| crystal | symmetry | functional | calculated energy band gap [eV] |
|---|---|---|---|
| K4ThO4 | C2/m | HSEsol+SOC | 2.49 |